Calculated properties

| Formula | Space group | Case | Functional | Result | lab value |
|---|---|---|---|---|---|
| Rh$_{6}$YbP$_{4}$ | P$\bar{6}$m2 | - | r²SCAN | mass per unit volume 9.81 g/cm³; formation energy ΔE$_{cp}$ relative to the most competing phases 39 meV per atom; crystal binding energy relative to isolated atoms 5.33 eV per atom; N(E$_{F}$) 0.78 per eV per atom | - |
| TiBaS$_{3}$ | Cmc2$_{1}$ | - | r²SCAN | mass per unit volume 4.00 g/cm³; formation energy ΔE$_{cp}$ relative to the most competing phases -12 meV per atom; crystal binding energy relative to isolated atoms 5.06 eV per atom | - |
| PbPdLu | P$\bar{6}$2m | - | r²SCAN | mass per unit volume 12.44 g/cm³; formation energy ΔE$_{cp}$ relative to the most competing phases -11 meV per atom; crystal binding energy relative to isolated atoms 4.48 eV per atom; N(E$_{F}$) 0.32 per eV per atom | - |
| AgNbO2F2 | Pc | - | optB86b-vdW | mass per unit volume 5.27 g/cm³; formation energy ΔE$_{cp}$ relative to the most competing phases 23 meV per atom | - |
| TiS$_{2}$ | R$\bar{3}$m | - | r2SCAN+rVV10 | mass per unit volume 3.11 g/cm³; formation energy ΔE$_{cp}$ relative to the most competing phases 10 meV per atom; crystal binding energy relative to isolated atoms 5.18 eV per atom | TiS2 (P-3m1): density 3.22 g/cm³ (293 K), cohesive energy 4.94 eV per atom (heats of formation) |
| GeSiBr | P$\bar{3}$m1 | - | vdW-DF-cx | mass per unit volume 3.86 g/cm³; formation energy ΔE$_{cp}$ relative to the most competing phases 40 meV per atom | - |
| NbOCl3 | P-421m | - | r2SCAN+rVV10 | mass per unit volume 3.14 g/cm³; formation energy ΔE$_{cp}$ relative to the most competing phases -20 meV per atom; crystal binding energy relative to isolated atoms 4.69 eV per atom | NbOCl3 (P42/mnm): density 3.05 g/cm³ |
| GaNaSeS | Fmmm | - | r2SCAN+rVV10 | mass per unit volume 3.99 g/cm³; formation energy ΔE$_{cp}$ relative to the most competing phases 23 meV per atom; crystal binding energy relative to isolated atoms 3.53 eV per atom | - |
| Na2ZnSnSe4 | I-4 | - | r2SCAN+rVV10 | mass per unit volume 4.13 g/cm³; crystal binding energy relative to isolated atoms 3.17 eV per atom | - |
| La2Ni3 | Cmce | - | r²SCAN | mass per unit volume 7.95 g/cm³; formation energy ΔE$_{cp}$ relative to the most competing phases 3 meV per atom; crystal binding energy relative to isolated atoms 4.63 eV per atom; N(E$_{F}$) 0.84 per eV per atom | - |
| GaBi$_{4}$B$_{11}$S$_{24}$ | P1 | - | r2SCAN+rVV10 | mass per unit volume 3.36 g/cm³; crystal binding energy relative to isolated atoms 4.36 eV per atom | - |
| InKCl$_{3}$ | R$\bar{3}$ | - | r2SCAN+rVV10 | mass per unit volume 2.79 g/cm³; formation energy ΔE$_{cp}$ relative to the most competing phases 131 meV per atom; crystal binding energy relative to isolated atoms 3.13 eV per atom | - |
| PdCo$_{2}$CaO$_{6}$ | C2/m | - | r²SCAN | mass per unit volume 5.12 g/cm³; crystal binding energy relative to isolated atoms 4.80 eV per atom | - |
| IrSr$_{2}$SiC$_{6}$ | P$\bar{6}$m2 | - | PBEsol | mass per unit volume 5.34 g/cm³; N(E$_{F}$) 0.33 per eV per atom | - |
| CaI$_{2}$ | Pbca | - | r²SCAN | mass per unit volume 3.82 g/cm³; formation energy ΔE$_{cp}$ relative to the most competing phases 43 meV per atom; crystal binding energy relative to isolated atoms 3.35 eV per atom | CaI2 (P-3m1): cohesive energy 221.3 kcal/mol, or 3.199 eV per atom; CaI2 (hexagonal, P-3m1): density 3.96 g/cm³ |
| Mg2Ga | I41/amd | - | r²SCAN | mass per unit volume 3.35 g/cm³; formation energy ΔE$_{cp}$ relative to the most competing phases 68 meV per atom; crystal binding energy relative to isolated atoms 2.17 eV per atom; N(E$_{F}$) 0.30 per eV per atom | Mg2Ga (P-62c): density 3.25 g/cm³ (single crystal, X-ray density) |
| Ag$_{2}$K$_{3}$Cl$_{5}$ | Imm2 | - | r²SCAN | mass per unit volume 3.14 g/cm³; formation energy ΔE$_{cp}$ relative to the most competing phases 24 meV per atom; crystal binding energy relative to isolated atoms 3.05 eV per atom | - |
| Cu$_{2}$LaN$_{2}$ | I$\bar{4}$m2 | no spin | r²SCAN | mass per unit volume 6.64 g/cm³; crystal binding energy relative to isolated atoms 4.62 eV per atom; N(E$_{F}$) 0.835 per eV per atom | - |
| Cd$_{2}$SrP$_{2}$ | P$\bar{3}$m1 | - | r2SCAN+rVV10 | mass per unit volume 5.26 g/cm³; formation energy ΔE$_{cp}$ relative to the most competing phases -93 meV per atom; crystal binding energy relative to isolated atoms 3.09 eV per atom | - |
| K2 Se4 Si1 Zn1 | No. 82 | - | r2SCAN+rVV10 | mass per unit volume 3.71 g/cm³; formation energy ΔE$_{cp}$ relative to the most competing phases 26 meV per atom; crystal binding energy relative to isolated atoms 3.42 eV per atom | - |
| InCoO$_{3}$ | R3c | no spin | r2SCAN+U | mass per unit volume 7.24 g/cm³ | - |
| AuAsSe | Cm | - | r²SCAN | mass per unit volume 8.93 g/cm³; crystal binding energy relative to isolated atoms 2.96 eV per atom; N(E$_{F}$) 0.17 per eV per atom | - |
| Tl$_{2}$IBr | Fm$\bar{3}$m | - | r2SCAN+rVV10 | mass per unit volume 7.57 g/cm³; formation energy ΔE$_{cp}$ relative to the most competing phases 16 meV per atom; crystal binding energy relative to isolated atoms 2.73 eV per atom | - |
| Ir$_{2}$Pa$_{2}$Y$_{3}$ | C2 | - | r²SCAN | mass per unit volume 10.15 g/cm³; formation energy ΔE$_{cp}$ relative to the most competing phases 75 meV per atom; crystal binding energy relative to isolated atoms 6.19 eV per atom; N(E$_{F}$) 1.19 per eV per atom | - |
| Sc$_{2}$H$_{3}$P$_{3}$O$_{9}$ | P6$_{3}$/m | - | r²SCAN | mass per unit volume 2.34 g/cm³; formation energy ΔE$_{cp}$ relative to the most competing phases 8 meV per atom; crystal binding energy relative to isolated atoms 5.41 eV per atom | - |
| ZrSrN$_{2}$ | R$\bar{3}$m | - | r2SCAN+rVV10 | mass per unit volume 5.94 g/cm³; formation energy ΔE$_{cp}$ relative to the most competing phases -98 meV per atom; crystal binding energy relative to isolated atoms 6.02 eV per atom | - |
| Sr$_{7}$Ge$_{2}$Te$_{2}$S$_{7}$ | P3m1 | - | r²SCAN | mass per unit volume 4.16 g/cm³; formation energy ΔE$_{cp}$ relative to the most competing phases 39 meV per atom; crystal binding energy relative to isolated atoms 4.42 eV per atom | - |
| BaOI | R$\bar{3}$m | - | r²SCAN | mass per unit volume 5.16 g/cm³; formation energy ΔE$_{cp}$ relative to the most competing phases 128 meV per atom; crystal binding energy relative to isolated atoms 4.17 eV per atom | - |
| RbAsF$_{6}$ | R$\bar{3}$ | - | r²SCAN | mass per unit volume 3.79 g/cm³; formation energy ΔE$_{cp}$ relative to the most competing phases -261 meV per atom; crystal binding energy relative to isolated atoms 3.77 eV per atom | - |
| ZrLa$_{3}$Sb$_{5}$ | P6$_{3}$/mcm | - | r2SCAN+rVV10 | mass per unit volume 7.24 g/cm³; formation energy ΔE$_{cp}$ relative to the most competing phases -16 meV per atom; crystal binding energy relative to isolated atoms 4.88 eV per atom; N(E$_{F}$) 0.35 per eV per atom | - |
| Ba2ZnSe3 | Cmc21 | - | r2SCAN+rVV10 | mass per unit volume 5.37 g/cm³; crystal binding energy relative to isolated atoms 4.21 eV per atom | - |
| IrBaKH$_{6}$ | P4/nmm | - | r²SCAN | mass per unit volume 4.68 g/cm³; crystal binding energy relative to isolated atoms 3.31 eV per atom | - |